DFT results

With HISS, we obtain for an atomically thin sheet of CrPS₃Te in C2/m, no. 12 (2 monolayers) (remark: doubtful) a mh* (harmonic average over directions) of 1.378 mₑ.
With LDA, we obtain for Hf₂Zr₂S₇Se in Cm, no. 8 a mh* (harmonic average over directions) of 0.443 mₑ.
With r2SCAN, we obtain for Li12TaBi3O16 in R3m (remark: doubtful) a mh* (harmonic average over directions) of 2.757 mₑ.
With HSE06, we obtain for ZrMnIrGe in F4̄3m, no. 216 a mh* (harmonic average over directions) of 0.295 mₑ.
With rVV10, we obtain for Ge2Bi2S5 in P-3m1 (remark: doubtful) a mh* (harmonic average over directions) of 0.354 mₑ.
Calculations on SrMgZn2F8 in Cmmm with r2SCAN+D3(BJ) yield a mh* (harmonic average over directions) of 4.788 mₑ.
Calculations on Sr₂Ag₂TeSBr₂ in Imma, no. 74 with r2SCAN yield a mh* (harmonic average over directions) of 0.698 mₑ.
Calculations on BaGa₂Te₄ in Cccm, no. 66 with PBEsol yield a mh* (harmonic average over directions) of 0.278 mₑ, an isotropic shear modulus μ (Hill approximation) of 13.77 GPa, an isotropic Young's modulus in the Voigt–Reuss–Hill (VRH) scheme of 34.61 GPa, a highest Γ-point phonon frequency of the simulation cell of 235.5 cm⁻¹, a Hill-averaged Poisson ratio of 0.257 and an aggregate compressional wave velocity VP of 2.767 km/s.